Computed values

- L12 Ni$_3$Pt (Pm-3m): TPSS density of states within about 0.4 eV of the Fermi level 1.380 states/eV per atom, spin polarisation near the Fermi level -54.35 %, largest spin moment on one atom 0.701 μB
- ZnCdSSe (R3m), (11-20)-oriented surface, 6.1 Å film: DFT-PBEsol mean distance to the nearest neighbour 2.357 Å, distance between the film's outermost nuclei 4.392 Å, shortest distance between two atoms 2.245 Å
- GaIn$_3$Te$_2$Se$_2$ (P3m1), Bi incorporated on the Te sublattice (site 1 of 2), 1 in 8: PBEsol+D3(BJ) (remark: doubtful: the moment doesn't fit the electron count, so bands are partly filled on this k-mesh) net spin moment of the cell 0.555 μB, largest spin moment on one atom 0.110 μB
- titanium(II) oxide (P-6m2): PBEsol+U (remark: doubtful) density of states within about 0.2 eV of the Fermi level 0.026 states/eV per atom
- SnTiSe$_4$ (P-3m1), Nb incorporated on the Ti sublattice, under +1% of biaxial strain in the (0001) plane, 1 in 4: DFT-PBE density of states within about 0.4 eV of the Fermi level 0.321 states/eV per atom
- InAlP$_2$ (P-4m2): GFN1-xTB (tight binding) bulk modulus 70 GPa
- Pt$_2$Ni$_2$FeY (Amm2): DFT (LDA) magnetic moment 0.53 μB/atom
- MoW$_2$Si$_6$ (C2/m), (001)-oriented surface, 4.5 Å film: WC density of states within about 0.2 eV of the Fermi level 0.557 states/eV per atom
- GeSi$_3$C$_3$Sn (P3m1), (11-20)-oriented surface, 6.7 Å film: PET-OMAD-S (machine-learned potential) surface energy 1.09 J/m2
- GaAl$_3$P$_4$ (P-43m): MS2 computed widest gap near the Fermi level 2.039 eV, computed gap between filled and empty levels 2.039 eV
- NbZr$_3$N$_4$ (Cmmm), F incorporated on the N sublattice (next to 1 Nb and 5 Zr), 1 in 16: PET-MAD-S 1.6 (machine-learned potential) substitution energy -0.02 eV
- NbScLi$_2$S$_4$ (P2/m): WC density of states within about 0.4 eV of the Fermi level 0.381 states/eV per atom
- ZrCuSi2 (P4/nmm), Ga substituting for Si (4-fold site), 1 in 16: SevenNet-0 (machine-learned potential) substitution energy 0.48 eV
- RuTiO$_4$, (010)-oriented film, about 13 Å thick ({110} on the underlying tetragonal axes), with S for the outermost O: DFT-PBEsol mean distance to the nearest neighbour 1.927 Å, height between the outermost atoms 13.77 Å, distance from a replaced site to the nearest atom of the rest of the film 2.200 Å
- MoSSe (P-3m1), sheet, 4 layers: HSE06@PBE ionization potential 5.50 eV
- NiPtRu$_2$ (Pmmm): MACE-MPA-0 (machine-learned potential) bulk modulus 270 GPa